Calculated properties

Formula & Symmetry & Case & Method & Remark & Result & experiment \\
\hline
CaS & R3m & - & r²SCAN & - & ρ 2.552 g/cm3; average nearest-neighbor distance 2.848 Å; cell parameter a 3.959 Å; c 20.75 Å; average Ca-site bond length (6 nearest neighbors) 2.866 Å & CaS (oldhamite, Fm-3m): density = 2.59 g/cm³ (calculated from X-ray cell) \\
scheelite-type ScVO4 & I41/a & - & r²SCAN & - & cell parameter a 4.851 Å; c 10.62 Å; ρ 4.250 g/cm3; average nearest-neighbor distance 1.804 Å; d$_{min}$(V–first shell) 1.727 Å; first-shell V bond distance (max.) 1.727 Å & ScVO4 (I41/amd): density = 3600 kg/m³ \\
CrRbSTe & Cm, No. 8 & - & HSE12 & - & V/N 26.5 Å³/atom & - \\
B1 gallium nitride & - & - & PBEsol+SOC & - & computed smallest valence-to-conduction band gap at the same k-point 2.725 eV & GaN (hexagonal, P63mc): band gap = 3.4 eV \\
Co$_3$FePd$_2$ & P2/m, No. 10 & lattice fixed to that of FeCo$_3$Ni$_2$ & HISS & - & net magnetic moment μ 1.73 μ_B/atom & - \\
AlInP$_2$ & I-42d, No. 122 & +3% (001) biaxial strain & r²SCAN & without LO-TO splitting & top zone-centre optical mode 418 cm-1 & - \\
FePtRhV & Pmmm, No. 47 & under uniaxial strain of +1% in the [001] direction, other dimensions fixed & GGA-PBEsol & doubtful & net magnetic moment μ 0.43 μ_B/atom & - \\
aluminum monoxycarbide & R-3m, No. 166 & - & GGA-PBEsol & doubtful & mean electronic dielectric constant ε$_∞$ 6.047; mean long-wavelength refractive index 2.459 & Al2CO (hexagonal, P63mc): refractive index = 2.11 (at 589 nm, in the basal plane) \\
C$_4$Nb$_3$Zr & Pm-3m, No. 221 & - & OFR2 & - & density of states N(E) averaged over approximately E$_F$ ± 0.2 eV 0.342 states/eV per atom & - \\
Au$_4$Cu$_2$HfZn$_4$Zr & C2/m, No. 12 & - & r2SCAN+SOC & - & V/N 16.2 Å³/atom & - \\
Br$_2$CdCl$_2$Li$_2$ & Cmmm, No. 65 & - & HSE & - & V/N 23.0 Å³/atom & - \\
β-tin & - & under uniaxial strain of +1.5% in the [100] direction, other dimensions fixed & GGA-PBEsol & - & lowest zone-centre optic mode frequency (negative when imaginary) 41.94 cm-1 & - \\